When Mo2VC2 [R-3m] is calculated with HSE06 (remark: doubtful: it includes the strain energy of another functional's geometry), the E_f is -0.26 eV per atom.

We ran r2SCAN+D3(BJ) on W3S4TeSe [Imm2] and found that its calculated electronic band gap is 0.34 eV.

We ran HISS on Ba2In4GeSn3 [P-4m2] and found that its DOS near EF (about ±0.4 eV) is 0.273 states/eV per atom.

When a MoW4Nb(100) slab [C2/m] (11.7 Å film) is calculated with PBEsol, the work function is 4.34 eV.